DFT results

[DFT (r2SCAN)] Ba2(OH)2BrCl (space group P3m1): E_f = -2.27 eV per atom
[DFT (r2SCAN)] Cu₆Sb₄Sr (space group P-6, hexagonal): E_f = -0.10 eV per atom
[r2SCAN+rVV10] MnP₂RbS₇ (space group C2, monoclinic): E_f = -0.68 eV per atom
[r2SCAN+rVV10] C₆H₂Cl₄ (space group P2₁/c, monoclinic): E_f = -0.12 eV per atom